Computed values

## tetragonal NiCu2 in No. 139
PBE results
remark: doubtful
D(E) averaged from about 0.2 eV below to about 0.2 eV above E_F: 0.588 states/eV per atom

## Sn6O in P-31m
rev-vdW-DF2 results
D(E) averaged from about 0.2 eV below to about 0.2 eV above E_F: 0.547 states/eV per atom

## monoclinic AuAgSn3 in No. 5
LDA results
D(E) averaged from about 0.2 eV below to about 0.2 eV above E_F: 0.379 states/eV per atom

## rhombohedral InBNAs in No. 160, P = 2 GPa
LDA results
D(E) averaged from about 0.2 eV below to about 0.2 eV above E_F: 0.174 states/eV per atom

## rocksalt zirconium nitride, under biaxial strain of +0.75% in the (001) plane
AM05 results
D(E) averaged from about 0.2 eV below to about 0.2 eV above E_F: 0.329 states/eV per atom
Fermi velocity averaged over the Fermi surface: 10.25 10⁵ m/s
strain-induced change in total energy: 2.403 meV/atom
mean in-plane normal stress in the tension-positive convention: 4.636 GPa

## PdNiGe2 in P21/m, +3% biaxial strain in the (001) plane
LDA results
D(E) averaged from about 0.2 eV below to about 0.2 eV above E_F: 0.292 states/eV per atom
strain-induced change in total energy: 14.67 meV/atom
mean in-plane normal stress in the tension-positive convention: 5.438 GPa

## tetragonal Ti2Mo2CN in No. 119, under biaxial strain of +1.2% in the (100) plane
r2SCAN results
D(E) averaged from about 0.2 eV below to about 0.2 eV above E_F: 0.775 states/eV per atom
strain-induced change in total energy: 3.859 meV/atom
mean in-plane normal stress in the tension-positive convention: 4.146 GPa

## alpha-Zr in P63/mmc
AM05 results
D(E) averaged from about 0.2 eV below to about 0.2 eV above E_F: 1.006 states/eV per atom